Calculated properties

formula; space group; system; method; remark; energy of substitution [eV]
La5Zn3; P4/mmm; Ga substituting for Zn (site 1 of 2), 1 in 12; r²SCAN+SOC; doubtful: it includes the strain energy of another functional's geometry; -0.56
Pt7Cu; Fm-3m; Mg substituting for Pt (next to 2 Cu and 10 Pt), 1 in 28; vdW-DF2; doubtful: it includes the strain energy of another functional's geometry; -2.49
Al₄Ni₂PtRu; No. 123; gold-on-nickel substitution (site 1 of 2), substitution level 1/8; SOGGA; -; 1.07
dinickel germanide; No. 194; arsenic-on-nickel substitution (11-fold site), substitution level 1/24; MS-PBEl; doubtful: it includes the strain energy of another functional's geometry; 2.48